PBEsol0+SOC gives Mg2AsP7 in P1, no. 1 ((001) biaxial strain, ε = -2%) a computed E_g (direct) of 1.691 eV, an E_strained − E_unstrained of 6.171 meV/atom and a direction-averaged in-plane stress σ_ip (positive for tension) of -2.587 GPa.

GGA-PBEsol gives GaAl2BAs4 in P3m1 a c44 of 35.69 GPa, a polycrystalline Poisson's ratio ν (Hill average) of 0.266, an empirical Vickers hardness estimate of 6.614 GPa, a longitudinal sound velocity v_l (polycrystalline) of 5.580 km s⁻¹, an aggregate shear-wave velocity V_S of 3.153 km s⁻¹ and an elastic Debye temperature θ_D of 381.8 K.

MACE-MPA-0 (machine-learned potential) predicts that VRuCu2 in P4/mmm has a heat of formation of 0.03 eV per atom.

RPA@r2SCAN predicts that NaTlSe2S in Cm, no. 8 has a heat of formation of -0.54 eV per atom.